When CuNbO3 (P21/c) is calculated with r²SCAN, the bulk over shear modulus is 3.52, the longitudinal sound speed is 6.44 km/s, the transverse sound speed is 2.92 km/s, the mean sound speed is 3.30 km/s, the Debye temperature is 440 K and the minimum lattice thermal conductivity is 1.4 W/(m K).
When Fe2TlCs3Cl8 (C2, no. 5) is calculated with r2SCAN+U+rVV10, the hole mass (along a) is 19 m_e.
When Ir2RhTi (P4/mmm, no. 123) is calculated with r²SCAN, the volume is 14 Å³ per atom.
We ran r2SCAN+rVV10 on MoTlRbS4 (Cmcm, no. 63) and found that its computed band gap is 0.9 eV.